First-principles data

At the r2SCAN+rVV10 + harmonic transition-state theory on rescaled r2SCAN geometries and vibrations level, P diffusing interstitially in TiAlN2 (space group I41/amd) (resting configuration: P substituting for N, displaced N atom pushed off its site, maximum-diffusivity direction within the (001) plane, P_P2 = 1 bar, dilute solution assumed, no compound formed) (remark: not checked against measurements; the small cell strains the interstitial, raising its energy; the small cell strains the saddle, raising its energy; one saddle of the network is mostly a move of host atoms, with an assumed prefactor) shows a log10 permeability in atoms/(m·s) at 100 °C of -100.6, a log10 permeability in atoms/(m·s) at 400 °C of -48.0 and a log10 permeability in atoms/(m·s) at 800 °C of -23.6. At the rev-vdW-DF2 level, an ordered monolayer of the amine C10H6F17N (R-NH2 → RNH2*, R = 1H,1H,2H,2H-perfluorodecyl) on bare Cu(110) (2.79 molecules per nm², 1 per cell) (remark: this kind of calculation missed its lab check; such tilts were far too large) shows an angle between the chain axis and the surface normal of 49 deg. At the HSE06 at r2SCAN's lattice level, Mo on In's site next to interstitial O in bixbyite In2O3 (space group Ia-3) (charge 0, C1 symmetry, local vibrational mode: the 2nd highest of 6) (remark: its lab check passed, but had no case like this) shows a harmonic vibrational wavenumber of 713 1/cm. According to PBEsol on HSE06 geometries, the Hf–Cl complex (Hf_Zr–Cl_O) in monoclinic ZrO2 (space group P21/c) (charge 0, spin 1/2, on the O site with 3 Zr at a mean 2.09 Å, about C1 symmetry, nucleus: Zr with 7 O at 2.06 to 2.29 Å, 3.12 Å from the atom with the most spin) (remark: hardly checked against measurements for such a metal; much of the isotropic part may be the PAW potential's error; the isotropic part is numerically unsure by about 3 MHz; the orbital term is left out, and may be large; the isotropic part lacks core polarization) has a ⁹¹Zr Fermi contact term A_iso of 21.8 MHz. At the RPBE ΔSCF on r2SCAN+rVV10 geometries level, a C atom (bonded to 2 C and Si, and to Mo of the surface) of intact adsorbed SiPh(OMe)3 on bare Mo(110) slab (θ = 0.65 nm⁻²) (remark: its lab check passed, but had no case like this) shows an EB(C 1s) (EF = 0, calibrated to one experimental line) of 284.01 eV. At the HSE06 hybrid DFT level, Au at the Zn position (Au_Zn) in ZnO (spin magnetic moments of 0 and 1 μB in charge states +1 and 0, respectively) (remark: a lower electronic state was found; one vibration describes it poorly; such barriers missed their lab check, and real ones can be far lower) shows a classical barrier to electron trapping by the defect in charge state +1, from configuration-coordinate curves of 0.06 eV, an electron capture barrier from Marcus theory (initial charge state +1) of 0.00 eV, a classical barrier for hole capture at charge state 0 (configuration-coordinate diagram) of 0.01 eV and a Marcus barrier for valence-band hole capture by the 0 charge state of 0.05 eV. At the harmonic transition-state theory on rev-vdW-DF2 level, Si2H6* + Cl* → SiH3SiH2* + HCl* on Ru(0001) (5.9 Cl/nm² precoverage) (simulation cell of 1.02 nm² in the surface plane) (remark: this method missed its lab check on clean surfaces' barriers; an adsorbate has partly split; it may split as it lands; the barrier may be too high, as the path starts above the reactants' lowest state; a lower path, on which other bonds change too, may exist; the barrier may be too low, as DFT didn't follow the whole path) shows a base-10 logarithm of the per-site forward rate constant in s⁻¹ at 200 °C and unit coverages of -6.6, a base-10 logarithm of the per-site forward rate constant in s⁻¹ at 300 °C and unit coverages of -3.1 and a base-10 logarithm of the per-site forward rate constant in s⁻¹ at 400 °C and unit coverages of -0.7. According to PBEsol on HSE06 geometries, interstitial H (charge +1; 1.5 Å into the amorphous SiO2 from the Si/SiO2 interface at the channel's lower face; nearest its centre are H at 0.0 Å, O at 1.0 Å and O at 2.0 Å) in a stack of film of HfO2 on SiO2-covered Si(110) (remark: atoms' shifts narrowly missed their lab check; one small model of the interface) has a defect-induced initial-state Si 2p core-level shift for one atom 2.9 Å from the defect center of 0.42 eV, an initial-state ΔBE(Si 2p) due to the defect (avg. of 2 atoms, 3.2 Å from defect center) of 0.41 eV, a defect-induced O 1s XPS binding energy shift in the initial-state approximation for the one atom of the lower-valued of 2 types located 3.2 Å from the center of the defect of 0.25 eV, an initial-state ΔBE(O 1s) due to the defect (single atom, higher ΔBE of 2 site types 3.2 Å from defect center) of 0.63 eV, a defect-induced initial-state O 1s core-level shift for one atom 3.4 Å from the defect center of 0.72 eV and a defect-induced initial-state O 1s core-level shift for one atom 3.7 Å from the defect center of 0.35 eV.